First-principles data

Ag2MgF4 in I4/mmm, gap: HSE06, wavelength: 589, thickness: 500 by PBE with spin-orbit coupling, by independent particles and with the shift to HSE06's gap, at long wavelengths => n(0) (IPA, with SOC) 1.67, static birefringence Δn (IPA, with SOC) 0.025